Calculated properties

DFT-r2SCAN predicts that NaBeAs (sodium beryllium arsenide) (space group No. 129) has a hole mass (harmonic mean over directions) of 0.307 m_e and an energy relative to the P63/mmc structure of 24.92 meV/atom. DFT-r2SCAN predicts that Mg4Cd2TeSe5 (space group No. 1) has a hole mass (harmonic mean over directions) of 0.498 m_e, a highest zone-centre vibration of the computed cell of 295.4 cm⁻¹ and an energy of mixing from Mg2CdTe3 and Mg2CdSe3 in the Cc structure of 10.64 meV/atom. PBEsol+SOC predicts that vacancy-ordered double perovskite Rb2TeBr6 (space group Fm-3m) (on the lattice of Cs2TeBr6) has a hole mass (harmonic mean over directions) of 2.048 m_e. DFT (LDA) gives Rb2NaRhI2Br4 (space group No. 12) (remark: doubtful) a hole mass (harmonic mean over directions) of 2.584 m_e. DFT-r2SCAN predicts that ScAgF4 (space group P4/mmm) (remark: doubtful) has a hole mass (harmonic mean over directions) of 4.576 m_e. DFT-PBEsol predicts that Ag2Hg2P2Se7S (space group No. 1) has a hole mass (harmonic mean over directions) of 0.768 m_e, a shear modulus (Hill average) of 16.49 GPa, a Young's modulus (Hill average) of 42.73 GPa, a highest zone-centre vibration of the computed cell of 470.0 cm⁻¹, an energy of mixing from AgHgPS4 and AgHgPSe4 in the Pc structure of 2.744 meV/atom and a Poisson's ratio (Hill average) of 0.295. HISS gives Hg4AsP7 (space group No. 1) (remark: doubtful) a hole mass (harmonic mean over directions) of 0.470 m_e. DFT-PBEsol gives Pb7CdTe8 (lead cadmium telluride) (space group No. 47) (remark: doubtful) a hole mass (harmonic mean over directions) of 0.090 m_e. DFT (LDA) gives Ca2MgPAs (space group No. 36) a hole mass (harmonic mean over directions) of 2.765 m_e. PBEsol+D4 gives B2NP (space group No. 115) a hole mass (harmonic mean over directions) of 0.294 m_e, a shear modulus (Hill average) of 215.4 GPa, a Young's modulus (Hill average) of 499.3 GPa, an elastic constant C11 of 535.8 GPa and an elastic constant C12 of 56.07 GPa. DFT-r2SCAN predicts that Cs2HgGeSe4 (space group I-42m) has a hole mass (harmonic mean over directions) of 0.766 m_e and a highest zone-centre vibration of the computed cell of 266.1 cm⁻¹. DFT-PBEsol predicts that Y2ScAlN4 (yttrium scandium aluminum nitride) (space group No. 47) has a hole mass (harmonic mean over directions) of 0.300 m_e, a shear modulus (Hill average) of 128.9 GPa, a Young's modulus (Hill average) of 314.4 GPa, a Poisson's ratio (Hill average) of 0.219 and a longitudinal speed of sound in a polycrystal of 8.356 km/s. GFN1-xTB (tight binding) predicts that TiSi4C5 (space group No. 44) (remark: doubtful) has a hole mass (harmonic mean over directions) of 1.470 m_e. DFT-PBEsol predicts that Na2TeSOF4 (space group No. 8) has a hole mass (harmonic mean over directions) of 3.002 m_e. DFT-r2SCAN gives Cd2Al2SiGeN6 (space group No. 1) a hole mass (harmonic mean over directions) of 1.517 m_e, a highest zone-centre vibration of the computed cell of 888.9 cm⁻¹ and an energy of mixing from CdAlSiN3 and CdAlGeN3 in the P21 structure of 2.386 meV/atom. DFT-PBEsol predicts that YAlO2S (space group No. 99) (remark: doubtful) has a hole mass (harmonic mean over directions) of 0.768 m_e. DFT (LDA) gives LaZnPO (space group R-3m) a hole mass (harmonic mean over directions) of 0.409 m_e. DFT (LDA) gives MgZnRb2F6 (magnesium zinc rubidium fluoride) (space group No. 225) (remark: doubtful) a hole mass (harmonic mean over directions) of 3.514 m_e. GLLB-SC predicts that Ba2PdSe (barium palladium selenide) (space group No. 166) (remark: doubtful) has a hole mass (harmonic mean over directions) of 0.536 m_e. DFT-r2SCAN predicts that NaAlSiSe4 (space group No. 82) has a hole mass (harmonic mean over directions) of 1.264 m_e. DFT (LDA) predicts that CaPb2Br6 (calcium lead bromide) (space group No. 166) has a hole mass (harmonic mean over directions) of 0.789 m_e. DFT-r2SCAN predicts that CdZn3Se3Te (space group No. 25) has a hole mass (harmonic mean over directions) of 0.270 m_e. DFT-HSE06 predicts that K3LuBrCl5 (space group No. 1) (remark: doubtful) has a hole mass (harmonic mean over directions) of 3.993 m_e. rVV10 predicts that NbVO5 (niobium vanadium oxide) (space group No. 31) has a hole mass (harmonic mean over directions) of 2.230 m_e, a shear modulus (Hill average) of 42.14 GPa, a Young's modulus (Hill average) of 113.3 GPa, a highest zone-centre vibration of the computed cell of 943.8 cm⁻¹, a Poisson's ratio (Hill average) of 0.344 and a longitudinal speed of sound in a polycrystal of 6.705 km/s. r²SCAN+D3(BJ) predicts that CaPbF6 (calcium lead fluoride) (space group No. 148) (remark: doubtful) has a hole mass (harmonic mean over directions) of 8.634 m_e. DFT-r2SCAN gives Cd4HgSeTe4 (space group No. 44) a hole mass (harmonic mean over directions) of 0.186 m_e. DFT (LDA) predicts that NaAlH4 (sodium aluminum hydride) (space group No. 63) (remark: doubtful) has a hole mass (harmonic mean over directions) of 0.990 m_e. MS1 predicts that Pb5SSeTe3 (space group R3m) has a hole mass (harmonic mean over directions) of 0.115 m_e. DFT-HSE06 predicts that Zn3WN4 (zinc tungsten nitride) (space group No. 121) (remark: doubtful) has a hole mass (harmonic mean over directions) of 1.660 m_e. DFT (LDA) gives Mg2Hg3Zn3S8 (magnesium mercury zinc sulfide) (space group No. 156) a hole mass (harmonic mean over directions) of 0.284 m_e. DFT-PBEsol predicts that Ba3SrH6Br2 (space group Cm) has a hole mass (harmonic mean over directions) of 0.329 m_e, a shear modulus (Hill average) of 18.85 GPa, a Young's modulus (Hill average) of 47.84 GPa, a highest zone-centre vibration of the computed cell of 979.6 cm⁻¹, an energy of mixing from Ba2H3Br and Sr2H3Br in the P-3m1 structure of 5.389 meV/atom and a Poisson's ratio (Hill average) of 0.269. LAK predicts that Cd2Zn2Se3Te (space group No. 6) has a hole mass (harmonic mean over directions) of 0.321 m_e.